Calculated properties

transition-state theory on r²SCAN+rVV10 run on dried amorphous SiO2, with strained, exposed Si and 1.4 free OH per nm², reaction MoO2Cl2 → MoO2Cl2* (in which the surface's O-Si bond parts) at a full inhibitor layer of butanethiol (bound by BuSH → C4H9S* + H*; 0.7 per nm²), 1.45 nm² cell, gas at 10 Pa (remark: not checked against measurements; an unconfirmed saddle; one patch of a glass that a learned potential made; the slab has a lower form; with estimated vibrations) finished: Arrhenius activation energy Ea with the adsorbed state as initial state, T = 400 °C = 0.14 eV, log10 of the attempt frequency for reaction from the adsorbed state in s⁻¹ at 400 °C = 11.8, log10 k_fwd (k_fwd in s⁻¹, adsorbed reactant) at 400 °C = 10.7, log10 of the back-reaction rate constant in s⁻¹ at 400 °C = 5.2, log10(r_fwd / s⁻¹) per site at 400 °C, reverse reaction neglected = 2.8
transition-state theory on r²SCAN+rVV10 run on a-Si3N4 with an areal density of 4.3 per nm² for NH2 and 4.3 per nm² for NH, reaction [CHO2]* + Mo(CO)6 → [CHO2]Mo(CO)5* + CO at a full inhibitor layer of HCOOH (bound by HCOOH + NH2* → CHO2* + NH3; 4.3 per nm²), less one molecule per cell,, 1.16 nm² cell, gas at 10 Pa (remark: not checked against measurements; its edge-sharing tetrahedra may be unusually reactive; one patch of a glass that a learned potential made; the slab has a lower form; with estimated vibrations) finished: Arrhenius activation energy Ea with the adsorbed state as initial state, T = 250 °C = 1.26 eV, log10 of the attempt frequency for reaction from the adsorbed state in s⁻¹ at 250 °C = 13.3, log10 k_fwd (k_fwd in s⁻¹, adsorbed reactant) at 250 °C = 1.1, log10 of the back-reaction rate constant in s⁻¹ at 250 °C = 7.5, EA (Arrhenius) for volatile product desorption at 250 °C = 0.15 eV, log10(A_des / s⁻¹) for the gaseous product at 250 °C = 14.4
transition-state theory on optB88-vdW//r²SCAN+rVV10 run on bare (0001) face of ruthenium, reaction HfCl4 → HfCl3* + Cl* at a full inhibitor layer of 3-hexyne (bound by hexyne → C6H9* + ½ H2; 3.2 per nm²), less one molecule per cell,, 1.57 nm² cell, gas at 10 Pa (remark: not checked against measurements; from a constrained structure, not a true saddle; the top may be a constrained point on the way into the layer; with estimated vibrations) finished: Arrhenius activation energy Ea with the adsorbed state as initial state, T = 250 °C = 0.38 eV, log10 k_fwd (k_fwd in s⁻¹, adsorbed reactant) at 250 °C = 9.3, log10 of the back-reaction rate constant in s⁻¹ at 250 °C = 5.3, log10(r_fwd / s⁻¹) per site at 250 °C, reverse reaction neglected = 0.9
transition-state theory on optB88-vdW//r²SCAN+rVV10 run on bare Mo(110), reaction [CH3O3S]* + MoCl5 → Cl* + [CH3O3S]MoCl4* at a full inhibitor layer of methanesulfonic acid (bound by MeSO3H → CH3SO3* + ½ H2; 5.9 per nm²), less one molecule per cell,, 1.54 nm² cell, gas at 10 Pa (remark: not checked against measurements; each molecule is taken to wait as the bound ion; from a constrained structure, not a true saddle; the adsorbed precursor is ionized, so this holds only at about one per cell; the reference layer relaxed to a lower form; the top may be a constrained point on the way into the layer; with estimated vibrations) finished: Arrhenius activation energy Ea with the adsorbed state as initial state, T = 400 °C = 1.91 eV, log10 k_fwd (k_fwd in s⁻¹, adsorbed reactant) at 400 °C = -2.3, log10(r_fwd / s⁻¹) per site at 400 °C, reverse reaction neglected = -2.3
transition-state theory on r²SCAN+rVV10 run on bare (110) face of tungsten, reaction HfCp2Me2 → Hf(C5H5)2Me* + Me* (HfCp2Me2 = bis(cyclopentadienyl)dimethylhafnium) at a full inhibitor layer of (dimethylamino)trimethylsilane (bound by SiMe3(NMe2) → SiC5H14N* + ½ H2; 2.0 per nm²), 1.48 nm² cell, gas at 10 Pa (remark: not checked against measurements; the inhibitors move aside, over an unknown barrier; with estimated vibrations) finished: Arrhenius activation energy Ea with the adsorbed state as initial state, T = 250 °C = 1.74 eV, log10 of the attempt frequency for reaction from the adsorbed state in s⁻¹ at 250 °C = 10.0, log10 k_fwd (k_fwd in s⁻¹, adsorbed reactant) at 250 °C = -6.8, log10(r_fwd / s⁻¹) per site at 250 °C, reverse reaction neglected = -15.3
transition-state theory on r²SCAN+rVV10 run on bare (111) face of copper, reaction Hf(NEtMe)4 → C12H31HfN4* + H* (by C-H scission; Hf(NEtMe)4 = tetrakis(ethylmethylamido)hafnium) at a full inhibitor layer of butylphosphonic acid (bound by BuPO3H2 → PC4H10O3* + ½ H2; 5.4 per nm²), 1.48 nm² cell, gas at 10 Pa (remark: not checked against measurements; a surface atom is drawn up, over an unknown barrier; from a constrained structure, not a true saddle; with estimated vibrations) finished: Arrhenius activation energy Ea with the adsorbed state as initial state, T = 250 °C = 4.02 eV, log10 of the attempt frequency for reaction from the adsorbed state in s⁻¹ at 250 °C = 12.4, log10 k_fwd (k_fwd in s⁻¹, adsorbed reactant) at 250 °C = -26.3, log10 of the reactive sticking coefficient at 250 °C = -42.1
transition-state theory on r²SCAN+rVV10 run on amorphous Al2O3 with 7.2 OH per nm², reaction O-H* + WCl5 → O-WCl4* + HCl, 1.11 nm² cell, gas at 10 Pa (remark: this method missed its lab check on sticking probabilities; a lower path may exist; includes a surface proton's move; one patch of a glass that a learned potential made; the adsorbed molecule has a nearly broken bond; the slab has a lower form; with estimated vibrations) finished: Arrhenius activation energy Ea with the adsorbed state as initial state, T = 250 °C = 0.88 eV, log10 of the attempt frequency for reaction from the adsorbed state in s⁻¹ at 250 °C = 13.7, log10 k_fwd (k_fwd in s⁻¹, adsorbed reactant) at 250 °C = 5.3
transition-state theory on r²SCAN+rVV10 run on clean TiN (100) facet, reaction [C4H10O3P]* + Ru(PhEt)(Et-chd) → [C4H10O3P]Ru(PhEt)* + Et-chd (Ru(PhEt)(Et-chd) = (1-ethyl-1,4-cyclohexadiene)(ethylbenzene)ruthenium) at a full inhibitor layer of butylphosphonic acid (bound by BuPO3H2 → PC4H10O3* + ½ H2; 5.6 per nm²), less one molecule per cell,, 1.78 nm² cell, gas at 10 Pa (remark: not checked against measurements; from a constrained structure, not a true saddle; its electronic state is in doubt; with estimated vibrations) finished: Arrhenius activation energy Ea with the adsorbed state as initial state, T = 250 °C = 5.80 eV, log10 of the attempt frequency for reaction from the adsorbed state in s⁻¹ at 250 °C = 13.9, log10 k_fwd (k_fwd in s⁻¹, adsorbed reactant) at 250 °C = -41.9
transition-state theory on ωB97M-V//r²SCAN+rVV10 run on non-crystalline TiO2 with 4.1 surface OH groups per square nanometer, reaction O-H* + Ru(tmm)(CO)3 → O-Ru(CO)3(tmm·H)* (Ru(tmm)(CO)3 = tricarbonyl(trimethylenemethane)ruthenium) at a full inhibitor layer of (dimethylamino)trimethylsilane (bound by SiMe3(NMe2) + H* → SiC3H9* + C2H7N; 3.4 per nm²), less one molecule per cell,, 1.46 nm² cell, gas at 10 Pa (remark: not checked against measurements; one patch of a glass that a learned potential made; with estimated vibrations) finished: Arrhenius activation energy Ea with the adsorbed state as initial state, T = 250 °C = 0.83 eV, log10 k_fwd (k_fwd in s⁻¹, adsorbed reactant) at 250 °C = 3.3, log10 of the back-reaction rate constant in s⁻¹ at 250 °C = 1.0, log10(r_fwd / s⁻¹) per site at 250 °C, reverse reaction neglected = -4.8
transition-state theory on ωB97M-V//r²SCAN+rVV10 run on non-crystalline HfO2 with 6.7 surface OH groups per square nanometer, reaction OH* + pyrrole → NC4H4* + H2O, 1.19 nm² cell, gas at 10 Pa (remark: r2SCAN+rVV10 missed its lab check on sticking probabilities; an approximate top, which may be no true saddle; one patch of a glass that a learned potential made) finished: Arrhenius activation energy Ea with the adsorbed state as initial state, T = 250 °C = 0.61 eV, log10 k_fwd (k_fwd in s⁻¹, adsorbed reactant) at 250 °C = 5.7, log10 of the back-reaction rate constant in s⁻¹ at 250 °C = 10.1, log10 of the reactive sticking coefficient at 250 °C = -6.0
transition-state theory on r²SCAN+rVV10 run on wurtzite-type CoO(0001) surface with a bridging OH coverage of 5.7 nm⁻² (model of the native oxide of Co), reaction C6H6N* + H2O → aniline + OH* at a full inhibitor layer of aniline (bound by aniline + OH* → C6H6N* + H2O; 3.6 per nm²), 1.40 nm² cell, gas at 10 Pa (remark: this method missed its lab check on layers' densities and losses; includes a rearrangement of the surface) finished: Arrhenius activation energy Ea with the adsorbed state as initial state, T = 250 °C = 0.23 eV, log10 of the attempt frequency for reaction from the adsorbed state in s⁻¹ at 250 °C = 13.1, log10 k_fwd (k_fwd in s⁻¹, adsorbed reactant) at 250 °C = 10.8